ωB97X-D3(BJ) predicts that the reactant complex of the gas-phase reaction Mo(N(CH3)2)4 + C6H5OH → Mo(OC6H5)(N(CH3)2)3 + HN(CH3)2 (singlet; second reactant: a molecular model of a phenolic hydroxyl; surface modeled: an oxidised carbon mask, or a resist) has a Mo-N internuclear distance for the bond broken in going from reactants to products of 1.98 angstrom, a MBO of the Mo–N bond that breaks in the reaction of 0.77, a H-O internuclear distance for the bond broken in going from reactants to products of 0.99 angstrom, a MBO of the H–O bond that breaks in the reaction of 0.89, a r_Mo–O (bond formed during the reaction) of 3.80 angstrom and a MBO of the Mo–O bond that forms in the reaction of 0.00.
ωB97X-D3(BJ) predicts that the gas-phase protolysis MoCp2Cl2 + N2H4 → Mo(NH2NH)CpCl2 + CpH has a distance between the newly bonded Mo and N atoms in the first product of 2.04 angstrom, a MBO of the newly formed Mo–N bond in product 1 of 1.53, a Hirshfeld charge q(Mo) in the first product of 0.54 e, a H-C distance (new bond, second product) of 1.11 angstrom and a Mayer bond order between the newly bonded H and C atoms in the second product of 0.92.
ωB97X-D3(BJ) gives the product complex of the gas-phase protolysis Mo((CH3)3CN)2(N(CH3)2)2 + N2H4 → Mo((CH3)3CN)2(N(CH3)2)(NH2NH) + HN(CH3)2 (singlet) a Mo-N internuclear distance for the bond broken in going from reactants to products of 2.37 angstrom, a MBO of the Mo–N bond that breaks in the reaction of 0.38, a H-N internuclear distance for the bond broken in going from reactants to products of 2.41 angstrom, a MBO of the H–N bond that breaks in the reaction of 0.00, a r_Mo–N (bond formed during the reaction) of 2.05 angstrom and a MBO of the Mo–N bond that forms in the reaction of 0.92.